Simulation summary

1. Ni₂Mo₃Ru₃ [#99]: N12 electronic density of states near the Fermi level (within about 0.4 eV) 0.896 states/eV per atom
2. InGa5Sb6 [P1], Cd substituting for In, 1 in 4: DFT-PBEsol calculated electronic gap between occupied and empty levels 0.000 eV